Calculated properties

We ran r2SCAN with HSE06 band edges on Cl_{O} in tetragonal rutile SnO2 (at the defect's most favorable μ limit) (remark: further charges may be stable) and found that its formation energy at the VBM for charge state +1 is -0.15 eV.
We ran r2SCAN+rVV10 on CsRbHg2Cl6 (space group C2/c) and found that its electric field gradient Vzz at Hg is 25.5 ×10²¹ V/m², its Hg-site field-gradient asymmetry parameter is 0.39, its Hg quadrupolar coupling constant CQ (absolute value) is 239 MHz and its frequency of the uppermost Hg NQR line is 122 MHz.
When fcc Ir (space group Fm-3m) is calculated with PBE0, the lattice constant a is 3.825 Å. Experiment gives Ir (Fm-3m) a = 3.84 Å (fcc, 298 K).
When the 197Au Mössbauer spectrum of TmAuAl (space group Pnma) is calculated with r²SCAN, the QS(Au) is 1.34 mm/s, the electric field gradient Vzz at Au is 11.6 ×10²¹ V/m² and the Au-site field-gradient asymmetry parameter is 0.75.
When the 193Ir Mössbauer spectrum of LaIrIn (space group C2/m) is calculated with r²SCAN, the QS(Ir) is 7.65 mm/s, the electric field gradient Vzz at Ir is 47.4 ×10²¹ V/m² and the Ir-site field-gradient asymmetry parameter is 0.53.
When holes in Hf2TlC (space group P6_3/mmc) is calculated with HSE06 + SOC, the Seebeck coefficient α for a doping density of 1e+18/cm³ at 900 K is 8 μV K⁻¹, the Seebeck coefficient α for a doping density of 1e+19/cm³ at 900 K is 8 μV K⁻¹ and the Seebeck coefficient α for a doping density of 1e+20/cm³ at 900 K is 9 μV K⁻¹.
When Fe6GaB2 (space group Immm) is calculated with r²SCAN, the bulk elastic modulus is 184 GPa.
When Mo4O11 (space group Cc) is calculated with HSE, the max. abs. magnetic moment per Mo atom (within atomic spheres) is 1.18 Bohr magnetons and the max. abs. magnetic moment per O atom (within atomic spheres) is 0.10 Bohr magnetons.
We ran r2SCAN with HSE06 band edges on La_{Ba} in BaSm2PtO5 (space group P4/mbm) (remark: further charges may be stable; 4f levels left out) and found that its (+1/−1) defect level above the top of the valence band is 2.95 eV and its (+1/−1) defect level below the bottom of the conduction band is 0.95 eV.
When O_{i} in low-temperature monoclinic BiPO4 is calculated with r2SCAN with HSE06 band edges, the (+2/+1) defect level above the top of the valence band is 1.07 eV, the (+2/+1) defect level below the bottom of the conduction band is 4.25 eV, the (+1/0) defect level above the top of the valence band is 1.08 eV and the (+1/0) defect level below the bottom of the conduction band is 4.24 eV.
When Al_{Sn} in Ca2PtSnO6 (space group P2_1/c) (at the defect's most favorable μ limit) is calculated with r2SCAN with HSE06 band edges (remark: further charges may be stable), the energy of defect formation with the Fermi level at the gap centre is 0.59 eV.
When Mg2Hg2SF6 (space group Fd-3m) is calculated with r²SCAN, the electric field gradient Vzz at Hg is -55.5 ×10²¹ V/m² and the Hg-site field-gradient asymmetry parameter is 0.00.
We ran r2SCAN+rVV10 on C4H4Li2O6 (space group C222_1) and found that its C rms displacement from equilibrium along a, ⟨u_a²⟩^(1/2), at 298 K is 0.104 Å, its rms displacement u_rms of C along [010] at T = 298 K is 0.119 Å, its rms displacement of C along c at 298 K is 0.113 Å, its O rms displacement from equilibrium along a, ⟨u_a²⟩^(1/2), at 298 K is 0.115 Å, its rms displacement u_rms of O along [010] at T = 298 K is 0.141 Å and its rms displacement of O along c at 298 K is 0.146 Å.
When V_{B} in γ-LiBO2 is calculated with HSE, the (−1/−2) defect level above the top of the valence band is 2.92 eV and the (−1/−2) defect level below the bottom of the conduction band is 6.29 eV.
When Ba2PtAl (space group R3m) is calculated with r2SCAN+rVV10, the magnetic moment per atom is 0.00 μB/atom.
We ran r²SCAN on a nearest-neighbor N_{O}–N_{O} pair in rhombohedral perovskite LaAlO3 (remark: the host may rearrange around N_O(+2)) and found that its association energy for (N_{O}-N_{O})^+4 formed from N_{O}^+2 + N_{O}^+2 (positive means attraction) is 3.56 eV and its association energy for (N_{O}-N_{O})^+2 formed from N_{O}^0 + N_{O}^+2 (positive means attraction) is 3.15 eV.
When HfZrCoCu (space group Amm2) is calculated with r2SCAN + SOC, the MCA constant is 0.31 MJ/m³ and the magnetic anisotropy ΔE is 0.13 meV per magnetic atom.
When Cd_{Si} in glassy SiN (atomic ratio Si:N = 42.9:57.1) is calculated with HSE (remark: this method missed its lab check in oxides; a learned potential made the glass), the σ of the vertical level E − EV over sites, q = -1 → -2 is 0.40 eV.
When the 193Ir Mössbauer spectrum of BaIrAl2 (space group Cmcm) is calculated with r²SCAN, the QS(Ir) is 3.88 mm/s, the electric field gradient Vzz at Ir is 25.1 ×10²¹ V/m² and the Ir-site field-gradient asymmetry parameter is 0.04.
We ran r²SCAN on orthorhombic FeGaO3 and found that its Curie temperature TC is 326 K. When it is measured, the Curie temperature is 225 K (orthorhombic, Fe/Ga site disorder).
When Ba2RhIrSi2 (space group P-4m2) is calculated with r2SCAN+rVV10, the resistivity–mean free path product along the worst axis is 71.7 ×10⁻¹⁶ Ω m².
We ran HSE06 + SOC on AgPSe3 (space group C2/m) and found that its intrinsic Seebeck coefficient at 900 K with DOS scattering is -356 μV K⁻¹.
We ran r2SCAN+rVV10 on the 193Ir Mössbauer spectrum of BaSrIr2Si2 (space group P4mm) and found that its QS(Ir) is 1.67 mm/s, its electric field gradient Vzz at Ir is 10.8 ×10²¹ V/m² and its Ir-site field-gradient asymmetry parameter is 0.12.
When electrons in rhombohedral GeTe is calculated with HSE06 + SOC, the Seebeck coefficient α for a doping density of 1e+18/cm³ at 900 K is -135 μV K⁻¹, the Seebeck coefficient α for a doping density of 1e+19/cm³ at 900 K is -418 μV K⁻¹, the Seebeck coefficient α for a doping density of 1e+20/cm³ at 900 K is -285 μV K⁻¹ and the Seebeck coefficient α for a doping density of 1e+21/cm³ at 900 K is -168 μV K⁻¹.